## BVO4 (space group I-4), at 2 GPa
r2SCAN results
remark: doubtful
mean electron mass: 3.90 m_e

## WSSe (space group P3m1), +1.6% biaxial strain in the (0001) plane
rev-vdW-DF2 results
mean electron mass: 0.42 m_e

## YSc6InN8 (space group Pmm2), +1.5% biaxial strain in the (001) plane
PBE results
remark: doubtful: the gap is so narrow that the bands may be inverted
mean electron mass: 0.29 m_e

## MgZnW2O8 (space group P2), +2% biaxial strain in the (001) plane
r2SCAN results
mean electron mass: 1.60 m_e

## SnGeO4 (space group P21/c)
PBE results
mean electron mass: 0.18 m_e

## Sn3N4 (space group I-43d)
PBEsol results
mean electron mass: 0.16 m_e

## As2STe2 (space group R3m), on the lattice of Sb2STe2
PBE+D3(BJ) results
mean electron mass: 0.14 m_e

## Ga3Al5N8 (space group Cm)
PBEsol results
mean electron mass: 0.26 m_e

## VPO5 (space group C2/m), +3% shear strain between [010] and [100]
PBEsol results
remark: doubtful
mean electron mass: 3.73 m_e

## BeSc2P2S (space group P-6m2), at 6 GPa
SCAN results
mean electron mass: 0.55 m_e

## cubic perovskite RbZnF3 (space group Pm-3m), +2% biaxial strain in the (110) plane, other dimensions held
PBE+D3 results
mean electron mass: 0.45 m_e

## HfTiSn2O8 (space group I-42m)
LDA results
mean electron mass: 0.48 m_e